Simulation summary

formula & case & method & ¹³C isotropic hyperfine parameter a_iso [MHz] & dipolar ¹³C hyperfine coupling constant T (A∥ = a_iso + 2T) [MHz] & site spin magnetisation (Voronoi-cell integration) [electrons] & Ns↑ − Ns↓ in the atom's PAW sphere [electrons] & net p-electron spin within the atom's projector augmented-wave sphere [electrons] \\
\hline
4H-silicon carbide & N_C-V_Si pair, 4H polytype, charge -2, spin 1/2, on the hexagonal site of C and the quasi-cubic site of Si, about C1 symmetry, nucleus: C with 3 Si at 1.78 Å, 3.38 Å from the atom with the most spin & HSE06 & 15.6 & 5.62 & 0.058 & 0.003 & 0.031 \\